First-principles data

According to transition-state theory on optB88-vdW//r2SCAN+rVV10, the reaction [C2H3O2]* + Mo(PhEt)2 → [C2H3O2]Mo(PhEt)* + PhEt (Mo(PhEt)2 = bis(ethylbenzene)molybdenum) at a full inhibitor layer of acetic acid (bound by AcOH + OH* → C2H3O2* + H2O; 3.4 per nm²) on amorphous SiO2 with 4.1 OH per nm² (1.45 nm² cell, gas at 10 Pa) (remark: not checked against measurements; one patch of a glass that a learned potential made; the separated products may be too high; the slab has a lower form; with estimated vibrations) has a log10 k_des (k_des in s⁻¹) for the gaseous product at 250 °C of 12.8.